Computed values

compound; case; theory; remark; result
gas-phase formation of Ta(OH)2F3 and HF from Ta(OH)F4 and H2O by protonolysis; -; ωB97X-D3(BJ); -; "Ta-F distance (reacting bond in the first reactant) 1.86 Å; Ta-F Mayer bond order (reacting bond in the first reactant) 1.05; Hirshfeld charge on the Ta in the first reactant 1.00 e; H-O distance (reacting bond in the second reactant) 0.96 Å; H-O Mayer bond order (reacting bond in the second reactant) 1.00"
Ga-Zn-O in the amorphous phase (Ga:Zn at. ratio 5:1); O atom (bonded to 3 Ga at 1.84 to 1.87 Å), defect-free, melt-quenched sample 5; r2SCAN with semicore states; "such values missed their lab check; a learned potential made the glass"; quadrupole coupling C_Q of ¹⁷O 4.96 MHz